Simulation summary

amorphous In-Zn mixed oxide with a molar In-to-Zn ratio of 2:1, O atom (neighbours Zn at 2.10 Å (which has 4 O), In at 2.10 Å (5 O), In at 2.15 Å (5 O); 3.13 Å from the defect) at an O vacancy (charge +1; the missing O was bonded to 4 In; nearest metals In at 1.7 Å, In at 2.4 Å, In at 2.5 Å, In at 2.8 Å and Zn at 3.6 Å) / LAK on r2SCAN geometries (remark: not checked against measurements; a learned potential made the glass; it may ionize in a larger cell; this form is never the stable one in HSE06) / isotropic ¹⁷O hyperfine constant a_iso: -59.6 MHz / smallest-magnitude principal value of the ¹⁷O hyperfine tensor: -47.1 MHz / ¹⁷O hyperfine coupling Ayy (intermediate-magnitude principal value): -47.4 MHz / principal value of A(¹⁷O) with the largest magnitude: -84.2 MHz
interstitial H in amorphous In-Ga oxide (In:Ga = 1:1), 180-atom sample no. 1 / HSE06 (remark: a learned potential made the glass; not checked against measurements; the RPA puts such levels lower in energy) / level depth EC − ε(+1/-1) with each charge at its own most stable site (charge -1 limited to the hydride form): -1.01 eV / thermodynamic (+1/-1) level measured downwards from the conduction band minimum, with the site optimized separately for each charge state: -0.75 eV